DFT results

Calculations on the (101̄1) face of Sm₂Co₅Ga₂ (R3̄m) (Co-terminated, with Sm beneath) with r²SCAN yield a WF of 3.40 eV.

With r²SCAN, we obtain for a disordered solid solution of Zr₂InN₀.₂₅C₀.₇₅ (P6₃/mmc) a ΔE_mix of -14.8 meV atom⁻¹, a regular solution parameter Ω of -0.315 eV per shared site, a mass density of 7.08 g/cm^3 and a departure of the cell volume from Vegard's law (positive if larger) of 0.0 %.

Calculations on substitutional As on the Se site in sulvanite-type Cu₃VSe₄ with r²SCAN with HSE06 band edges (remark: further charges may be stable) yield a number of unpaired electrons per defect of charge 0 of 1 and a number of unpaired electrons per defect of charge -1 of 0.00.

Calculations on the (101̄1) face of C14 NdRe₂ (Re-terminated, with NdRe beneath) with r²SCAN yield a WF of 2.92 eV.